DFT results

Within N12, SrZnInGe2 [Imm2] is found to have an E_form of -0.22 eV/atom.
Pt4AgTiCu4 [Pmmm] (at 5 GPa) was studied in PBEsol (remark: without LO-TO splitting), where its highest-frequency Γ mode without LO–TO splitting equals 280 cm-1.
Within r2SCAN, RbCaH2F [P4/mmm] (-0.8% uniaxial strain along [100]) is found to have a c lattice constant of 4.468 Å, a mass per unit volume of 2.718 g/cc, a mean nearest-neighbor separation of 2.419 Å, a shortest Ca–X distance (X in the first shell) of 2.228 Å, a largest Ca–ligand distance in the first coordination shell of 2.248 Å and a mean transverse strain ε_trans of 0.098 %.
Be2Zn3Se4Te [R3m] was studied in PBEsol, where its atomic volume equals 21.2 Å^3/atom.